Calculated properties

KMgBi (P4/nmm, #129) / r2SCAN+rVV10 / enthalpy of formation -0.62 eV/atom
Bi24O33(AsO4)2 (P222, #16) / r²SCAN / enthalpy of formation -1.33 eV/atom
Ta3In (Pm-3n, #223) / optB86b-vdW / enthalpy of formation 0.13 eV/atom
Ge2Te3 (R-3) / HSE / enthalpy of formation -0.07 eV/atom
ScTi2W (P4/mmm), no spin / r²SCAN / enthalpy of formation 0.11 eV/atom
La2Al2Ge3 (C2/m, #12) / r2SCAN+rVV10 / enthalpy of formation -0.69 eV/atom
CsCu5Se3 (Pmma, #51) / r²SCAN / enthalpy of formation -0.42 eV/atom
NaMn3(CO3)4 (R32) / r2SCAN+U / enthalpy of formation -1.81 eV/atom
Ti3GeO (Cmcm, #63) / r²SCAN / enthalpy of formation -1.54 eV/atom
In2GeS4 (C2/m, #12) / r²SCAN / enthalpy of formation -0.56 eV/atom
Li2PdO2 (Immm) / HSE06+D3 / enthalpy of formation -1.51 eV/atom
Li2Mg3Ti6O16 (P21) / r²SCAN / enthalpy of formation -3.16 eV/atom